First-principles data

Q: What does DFT-r2SCAN give for LaNi6Cu6 [Immm]?
A: The bare intraband plasma frequency ħω_p is 3.57 eV, the minimum unscreened plasma energy over polarizations is 2.85 eV, the lowest plasmon energy ħω_pl is 9.51 eV, the localised surface plasmon Q factor (−ε1/ε2) for 633 nm light is 0.20, the opaque-surface solar absorptance α_sol is 37 % and the T_lum (film thickness 10 nm) is 24 %.

Task: estimate the DFT-r2SCAN result for CaPd2Ge2 [I4/mmm].
Answer: bare intraband plasma frequency ħω_p 5.48 eV, minimum unscreened plasma energy over polarizations 5.29 eV, lowest plasmon energy ħω_pl 14.46 eV, localised surface plasmon Q factor (−ε1/ε2) for 633 nm light 0.53, opaque-surface solar absorptance α_sol 38 % and T_lum (film thickness 10 nm) 47 %

Q: What does DFT-r2SCAN give for ScTc2Be9 [P6_3/mmc]?
A: The bare intraband plasma frequency ħω_p is 3.21 eV, the lowest plasmon energy ħω_pl is 20.03 eV, the opaque-surface solar absorptance α_sol is 41 %, the T_lum (film thickness 10 nm) is 17 %, the hyperbolic bandwidth is 0.00 eV and the interband ε2 averaged over 800–2500 nm is 38.

Task: estimate the DFT-r2SCAN result for MgAu2Ge [P2_1/m].
Answer: bare intraband plasma frequency ħω_p 5.85 eV, minimum unscreened plasma energy over polarizations 5.24 eV, lowest plasmon energy ħω_pl 10.74 eV, localised surface plasmon Q factor (−ε1/ε2) for 633 nm light 0.26, opaque-surface solar absorptance α_sol 30 % and T_lum (film thickness 10 nm) 15 %

Q: What does DFT-r2SCAN give for Sr2Cu4Zn3Ga [P-4m2]?
A: The bare intraband plasma frequency ħω_p is 4.92 eV, the minimum unscreened plasma energy over polarizations is 3.93 eV, the lowest plasmon energy ħω_pl is 11.22 eV, the localised surface plasmon Q factor (−ε1/ε2) for 633 nm light is 1.3, the opaque-surface solar absorptance α_sol is 25 % and the T_lum (film thickness 10 nm) is 31 %.

Q: What does DFT-r2SCAN give for NiRuIr2 [P4/mmm]?
A: The bare intraband plasma frequency ħω_p is 7.47 eV, the minimum unscreened plasma energy over polarizations is 6.63 eV, the localised surface plasmon Q factor (−ε1/ε2) for 633 nm light is 0.67, the opaque-surface solar absorptance α_sol is 22 %, the T_lum (film thickness 10 nm) is 9 % and the hyperbolic bandwidth is 0.00 eV.

Task: estimate the DFT-r2SCAN result for Zr2NiSi [P2_1/m].
Answer: bare intraband plasma frequency ħω_p 3.31 eV, minimum unscreened plasma energy over polarizations 2.74 eV, lowest plasmon energy ħω_pl 16.99 eV, localised surface plasmon Q factor (−ε1/ε2) for 633 nm light 0.06, opaque-surface solar absorptance α_sol 45 % and T_lum (film thickness 10 nm) 33 %

Q: What does DFT-r2SCAN give for Hf2VZn [P4/mmm]?
A: The bare intraband plasma frequency ħω_p is 2.10 eV, the minimum unscreened plasma energy over polarizations is 1.84 eV, the lowest plasmon energy ħω_pl is 16.10 eV, the opaque-surface solar absorptance α_sol is 48 %, the T_lum (film thickness 10 nm) is 24 % and the hyperbolic bandwidth is 0.00 eV.

Q: What does r²SCAN+U give for A-site-ordered perovskite TmCu3Mn4O12?
A: The bare intraband plasma frequency ħω_p is 2.06 eV, the opaque-surface solar absorptance α_sol is 75 %, the T_lum (film thickness 10 nm) is 66 % and the interband ε2 averaged over 800–2500 nm is 1.9.

Task: estimate the DFT-r2SCAN result for Pd3AuSb6Te2 [R-3].
Answer: bare intraband plasma frequency ħω_p 3.88 eV, minimum unscreened plasma energy over polarizations 3.80 eV, lowest plasmon energy ħω_pl 16.26 eV, localised surface plasmon Q factor (−ε1/ε2) for 633 nm light 0.02, opaque-surface solar absorptance α_sol 38 % and T_lum (film thickness 10 nm) 16 %

Q: What does DFT-r2SCAN give for Mg4RhCu3 [P4/mmm]?
A: The bare intraband plasma frequency ħω_p is 6.54 eV, the minimum unscreened plasma energy over polarizations is 6.22 eV, the lowest plasmon energy ħω_pl is 14.10 eV, the localised surface plasmon Q factor (−ε1/ε2) for 633 nm light is 0.78, the opaque-surface solar absorptance α_sol is 24 % and the T_lum (film thickness 10 nm) is 29 %.

Task: estimate the DFT-r2SCAN result for Ca2PtAu3Sn4 [P-4m2].
Answer: bare intraband plasma frequency ħω_p 5.37 eV, minimum unscreened plasma energy over polarizations 4.65 eV, lowest plasmon energy ħω_pl 12.18 eV, localised surface plasmon Q factor (−ε1/ε2) for 633 nm light 0.37, opaque-surface solar absorptance α_sol 36 % and T_lum (film thickness 10 nm) 37 %

Q: What does DFT-r2SCAN give for La2Rh3AuGa4 [P-4m2]?
A: The bare intraband plasma frequency ħω_p is 4.21 eV, the minimum unscreened plasma energy over polarizations is 2.81 eV, the lowest plasmon energy ħω_pl is 12.92 eV, the localised surface plasmon Q factor (−ε1/ε2) for 633 nm light is 0.07, the opaque-surface solar absorptance α_sol is 38 % and the T_lum (film thickness 10 nm) is 26 %.

Q: What does DFT-r2SCAN give for ordered Hf0.5Ti1.5Zn [P4/mmm]?
A: The bare intraband plasma frequency ħω_p is 3.18 eV, the minimum unscreened plasma energy over polarizations is 1.76 eV, the lowest plasmon energy ħω_pl is 15.90 eV, the localised surface plasmon Q factor (−ε1/ε2) for 633 nm light is 0.09, the opaque-surface solar absorptance α_sol is 42 % and the T_lum (film thickness 10 nm) is 25 %.

Task: estimate the DFT-r2SCAN result for Mg5Ag6Sn [Cmmm].
Answer: bare intraband plasma frequency ħω_p 6.23 eV, minimum unscreened plasma energy over polarizations 5.57 eV, lowest plasmon energy ħω_pl 8.85 eV, localised surface plasmon Q factor (−ε1/ε2) for 633 nm light 0.65, opaque-surface solar absorptance α_sol 25 % and T_lum (film thickness 10 nm) 18 %

Q: What does r²SCAN+U give for Na4ZnCr3O8 [R-3m]?
A: The bare intraband plasma frequency ħω_p is 0.96 eV, the minimum unscreened plasma energy over polarizations is 0.60 eV, the lowest plasmon energy ħω_pl is 9.22 eV, the opaque-surface solar absorptance α_sol is 88 %, the T_lum (film thickness 10 nm) is 95 % and the hyperbolic bandwidth is 0.01 eV.

Q: What does DFT-r2SCAN give for Hf4CO [I4_1md]?
A: The bare intraband plasma frequency ħω_p is 2.91 eV, the minimum unscreened plasma energy over polarizations is 2.49 eV, the lowest plasmon energy ħω_pl is 16.96 eV, the opaque-surface solar absorptance α_sol is 49 %, the T_lum (film thickness 10 nm) is 33 % and the hyperbolic bandwidth is 0.00 eV.

Q: What does DFT-r2SCAN give for Sr6MgAg5 [Immm]?
A: The bare intraband plasma frequency ħω_p is 4.55 eV, the minimum unscreened plasma energy over polarizations is 4.26 eV, the lowest plasmon energy ħω_pl is 7.01 eV, the localised surface plasmon Q factor (−ε1/ε2) for 633 nm light is 0.11, the opaque-surface solar absorptance α_sol is 38 % and the T_lum (film thickness 10 nm) is 44 %.

Task: estimate the DFT-r2SCAN result for ScZrRuPd [F-43m].
Answer: bare intraband plasma frequency ħω_p 5.23 eV, lowest plasmon energy ħω_pl 11.20 eV, localised surface plasmon Q factor (−ε1/ε2) for 633 nm light 0.08, opaque-surface solar absorptance α_sol 42 %, T_lum (film thickness 10 nm) 32 % and interband ε2 averaged over 800–2500 nm 31

Task: estimate the DFT-r2SCAN result for LaRh6P4 [P-6m2].
Answer: bare intraband plasma frequency ħω_p 2.84 eV, minimum unscreened plasma energy over polarizations 2.64 eV, lowest plasmon energy ħω_pl 18.20 eV, opaque-surface solar absorptance α_sol 49 %, T_lum (film thickness 10 nm) 20 % and hyperbolic bandwidth 0.00 eV

Q: What does DFT-r2SCAN give for CaZrTiIr2 [I-4m2]?
A: The bare intraband plasma frequency ħω_p is 3.56 eV, the minimum unscreened plasma energy over polarizations is 3.17 eV, the lowest plasmon energy ħω_pl is 10.92 eV, the opaque-surface solar absorptance α_sol is 51 %, the T_lum (film thickness 10 nm) is 31 % and the hyperbolic bandwidth is 0.00 eV.

Task: estimate the DFT-r2SCAN result for Zr3Au2Al [P4/mmm].
Answer: bare intraband plasma frequency ħω_p 5.15 eV, minimum unscreened plasma energy over polarizations 3.47 eV, lowest plasmon energy ħω_pl 13.49 eV, localised surface plasmon Q factor (−ε1/ε2) for 633 nm light 0.34, opaque-surface solar absorptance α_sol 38 % and T_lum (film thickness 10 nm) 30 %

Q: What does DFT-r2SCAN give for Pd3Zn [Pmmn]?
A: The bare intraband plasma frequency ħω_p is 3.98 eV, the minimum unscreened plasma energy over polarizations is 3.07 eV, the localised surface plasmon Q factor (−ε1/ε2) for 633 nm light is 0.34, the opaque-surface solar absorptance α_sol is 37 %, the T_lum (film thickness 10 nm) is 24 % and the hyperbolic bandwidth is 0.00 eV.

Task: estimate the r²SCAN+rVV10 result for La6Rh2IrTe3 [C2/m].
Answer: bare intraband plasma frequency ħω_p 3.40 eV, minimum unscreened plasma energy over polarizations 3.25 eV, lowest plasmon energy ħω_pl 11.17 eV, opaque-surface solar absorptance α_sol 60 %, T_lum (film thickness 10 nm) 34 % and hyperbolic bandwidth 0.00 eV

Task: estimate the DFT-r2SCAN result for Sc5PdAl4 [P4/mmm].
Answer: bare intraband plasma frequency ħω_p 3.28 eV, minimum unscreened plasma energy over polarizations 2.37 eV, lowest plasmon energy ħω_pl 14.01 eV, localised surface plasmon Q factor (−ε1/ε2) for 633 nm light 0.08, opaque-surface solar absorptance α_sol 43 % and T_lum (film thickness 10 nm) 21 %

Task: estimate the DFT-r2SCAN result for PtAu2Sn2Sb2 [C2/m].
Answer: bare intraband plasma frequency ħω_p 5.65 eV, minimum unscreened plasma energy over polarizations 4.48 eV, lowest plasmon energy ħω_pl 14.89 eV, localised surface plasmon Q factor (−ε1/ε2) for 633 nm light 0.43, opaque-surface solar absorptance α_sol 31 % and T_lum (film thickness 10 nm) 18 %

Task: estimate the DFT-r2SCAN result for Ba2Au2In3 [C2/m].
Answer: bare intraband plasma frequency ħω_p 3.82 eV, minimum unscreened plasma energy over polarizations 3.00 eV, lowest plasmon energy ħω_pl 9.32 eV, localised surface plasmon Q factor (−ε1/ε2) for 633 nm light 0.57, opaque-surface solar absorptance α_sol 37 % and T_lum (film thickness 10 nm) 31 %

Task: estimate the DFT-r2SCAN result for Ca2Ir2In3Ga [Cm].
Answer: bare intraband plasma frequency ħω_p 4.45 eV, minimum unscreened plasma energy over polarizations 2.89 eV, lowest plasmon energy ħω_pl 12.76 eV, localised surface plasmon Q factor (−ε1/ε2) for 633 nm light 0.18, opaque-surface solar absorptance α_sol 42 % and T_lum (film thickness 10 nm) 33 %

Q: What does DFT-r2SCAN give for Mg2AgBi [P4/mmm]?
A: The bare intraband plasma frequency ħω_p is 7.40 eV, the minimum unscreened plasma energy over polarizations is 6.80 eV, the lowest plasmon energy ħω_pl is 11.69 eV, the localised surface plasmon Q factor (−ε1/ε2) for 633 nm light is 1.1, the opaque-surface solar absorptance α_sol is 21 % and the T_lum (film thickness 10 nm) is 21 %.

Task: estimate the DFT-r2SCAN result for BiIrS2 [R-3m].
Answer: bare intraband plasma frequency ħω_p 4.64 eV, minimum unscreened plasma energy over polarizations 0.49 eV, lowest plasmon energy ħω_pl 20.06 eV, opaque-surface solar absorptance α_sol 51 %, T_lum (film thickness 10 nm) 32 % and hyperbolic bandwidth 0.95 eV

Q: What does DFT-r2SCAN give for manganese monogermanide [P6/mmm]?
A: The bare intraband plasma frequency ħω_p is 4.50 eV, the minimum unscreened plasma energy over polarizations is 3.22 eV, the lowest plasmon energy ħω_pl is 18.32 eV, the opaque-surface solar absorptance α_sol is 46 %, the T_lum (film thickness 10 nm) is 23 % and the hyperbolic bandwidth is 0.00 eV.

Q: What does DFT-r2SCAN give for vanadium [Pmma]?
A: The bare intraband plasma frequency ħω_p is 6.57 eV, the minimum unscreened plasma energy over polarizations is 5.76 eV, the lowest plasmon energy ħω_pl is 11.67 eV, the opaque-surface solar absorptance α_sol is 34 %, the T_lum (film thickness 10 nm) is 16 % and the hyperbolic bandwidth is 0.00 eV.
As measured, V (Im-3m) has a plasma energy of 5.2 eV.